Simulation summary

crystal, symmetry, system, theory, remark, result
cubic VN, No. 225, "decohesion between adjacent (110) planes, both surfaces V–N terminated, initial interplanar distance 1.45 Å at the cleavage plane", DFT (r2SCAN), "not checked against measurements; in r2SCAN the structure is unstable, or nearly so, even before it's strained; r2SCAN probably overstates the clean faces' magnetism", ideal cleavage strength (rigid separation) 41.9 GPa; displacement jump at peak traction 0.49 Å
hexagonal ZnO, No. 186, "decohesion between adjacent (0001) planes, wz, cut across a 1.98 Å interplanar spacing, Zn/O terminations on opposite sides", PBEsol on rescaled r2SCAN geometries, not checked against measurements, "peak cohesive stress in unrelaxed cleavage, approximated by the stress at r2SCAN's peak-stress opening 27.3 GPa"
SiC, P63mc, "cleavage on the (0001) plane, wurtzite structure, cut between atomic planes 1.90 Å apart, with Si outermost on one side and C on the other", DFT (r2SCAN), not checked against measurements, ideal cleavage strength (rigid separation) 57.6 GPa; displacement jump at peak traction 0.53 Å